Simulation summary

Calculations on F_{i} in CTa (Fm-3m) (F on the C site with the host atom pushed off it, p(HF) = p(H2) = 1 bar, assuming no compound formation) with RPBE on rescaled r²SCAN geometries (remark: not checked against measurements) yield a log₁₀ ceq (dissolved F atoms per host atom, T = 100 °C) of -80.6, a log₁₀ ceq (dissolved F atoms per host atom, T = 400 °C) of -46.2 and a log₁₀ ceq (dissolved F atoms per host atom, T = 800 °C) of -30.2.
Calculations on interstitial F in Ru2Al3 (I4/mmm) (under 1 bar of F2, if no compound forms) with PBEsol on rescaled r²SCAN geometries (remark: not checked against measurements; beyond the dilute limit, so only a formal value) yield a log₁₀ ceq (dissolved F atoms per host atom, T = 100 °C) of -1.4.
With PBEsol on rescaled r²SCAN geometries, we obtain for interstitial F in NiSi (Pnma) (under 1 bar each of HF and H2, if no compound forms) (remark: not checked against measurements) a log₁₀ ceq (dissolved F atoms per host atom, T = 100 °C) of -53.2, a log₁₀ ceq (dissolved F atoms per host atom, T = 400 °C) of -31.5 and a log₁₀ ceq (dissolved F atoms per host atom, T = 800 °C) of -21.3.
With PBEsol on rescaled r²SCAN geometries, we obtain for F_{i} in Si2Ti (Cmcm) (P_HF = P_H2 = 1 bar, solid solution only, compounds not considered) (remark: not checked against measurements) a log₁₀ ceq (dissolved F atoms per host atom, T = 100 °C) of -50.0, a log₁₀ ceq (dissolved F atoms per host atom, T = 400 °C) of -29.8 and a log₁₀ ceq (dissolved F atoms per host atom, T = 800 °C) of -20.3.
With RPBE on rescaled r²SCAN geometries, we obtain for the F–vacancy complex in Ta (Im-3m) (exposed to F2 gas at 1 bar, equilibrium vacancy population, compound formation suppressed) (remark: not checked against measurements) a log₁₀ ceq (dissolved F atoms per host atom, T = 100 °C) of -2.5, a log₁₀ ceq (dissolved F atoms per host atom, T = 400 °C) of -2.8 and a log₁₀ ceq (dissolved F atoms per host atom, T = 800 °C) of -2.8.
With RPBE, we obtain for F_{i} in Ni (Fm-3m) (1 bar F2 atmosphere, ferromagnetic host, assuming solid solution only with no compound formed) (remark: not checked against measurements) a log₁₀ ceq (dissolved F atoms per host atom, T = 100 °C) of -27.3, a log₁₀ ceq (dissolved F atoms per host atom, T = 400 °C) of -17.0 and a log₁₀ ceq (dissolved F atoms per host atom, T = 800 °C) of -12.2.
With RPBE on rescaled r²SCAN geometries, we obtain for F_{i} in Ru (P63/mmc) (in equilibrium with F2 at 1 bar, compound phases excluded) (remark: not checked against measurements) a log₁₀ ceq (dissolved F atoms per host atom, T = 100 °C) of -53.9, a log₁₀ ceq (dissolved F atoms per host atom, T = 400 °C) of -31.9 and a log₁₀ ceq (dissolved F atoms per host atom, T = 800 °C) of -21.6.
With PBEsol on rescaled r²SCAN geometries, we obtain for interstitial F in Ni2Si (Pnma) (under 1 bar each of HF and H2, if no compound forms) (remark: not checked against measurements) a log₁₀ ceq (dissolved F atoms per host atom, T = 100 °C) of -59.4, a log₁₀ ceq (dissolved F atoms per host atom, T = 400 °C) of -35.0 and a log₁₀ ceq (dissolved F atoms per host atom, T = 800 °C) of -23.7.
Calculations on F_{i} in AlN2Ti (I41/amd) (F on the N site with the host atom pushed off it, p(HF) = p(H2) = 1 bar, assuming no compound formation) with r²SCAN+rVV10 on rescaled r²SCAN geometries (remark: not checked against measurements) yield a log₁₀ ceq (dissolved F atoms per host atom, T = 100 °C) of -67.2, a log₁₀ ceq (dissolved F atoms per host atom, T = 400 °C) of -39.3 and a log₁₀ ceq (dissolved F atoms per host atom, T = 800 °C) of -26.3.
Calculations on F_{i} in HfN (Fm-3m) (in equilibrium with F2 at 1 bar, compound phases excluded) with r2SCAN meta-GGA (remark: not checked against measurements) yield a log₁₀ ceq (dissolved F atoms per host atom, T = 100 °C) of -6.1, a log₁₀ ceq (dissolved F atoms per host atom, T = 400 °C) of -5.6 and a log₁₀ ceq (dissolved F atoms per host atom, T = 800 °C) of -5.3.
Calculations on F_{i} in Mo3Si (Pm-3n) (P_HF = P_H2 = 1 bar, solid solution only, compounds not considered) with PBEsol on rescaled r²SCAN geometries (remark: not checked against measurements) yield a log₁₀ ceq (dissolved F atoms per host atom, T = 100 °C) of -70.2, a log₁₀ ceq (dissolved F atoms per host atom, T = 400 °C) of -40.8 and a log₁₀ ceq (dissolved F atoms per host atom, T = 800 °C) of -27.0.
With RPBE on rescaled r²SCAN geometries, we obtain for the F–vacancy complex in Ti (P63/mmc) (exposed to F2 gas at 1 bar, equilibrium vacancy population, compound formation suppressed) (remark: not checked against measurements; beyond the dilute limit, so only a formal value) a log₁₀ ceq (dissolved F atoms per host atom, T = 100 °C) of 18.8, a log₁₀ ceq (dissolved F atoms per host atom, T = 400 °C) of 8.9 and a log₁₀ ceq (dissolved F atoms per host atom, T = 800 °C) of 4.4.
Calculations on interstitial F in Rh (Fm-3m) (under 1 bar of F2, if no compound forms) with PBEsol on rescaled r²SCAN geometries (remark: not checked against measurements) yield a log₁₀ ceq (dissolved F atoms per host atom, T = 100 °C) of -46.2, a log₁₀ ceq (dissolved F atoms per host atom, T = 400 °C) of -27.6 and a log₁₀ ceq (dissolved F atoms per host atom, T = 800 °C) of -18.9.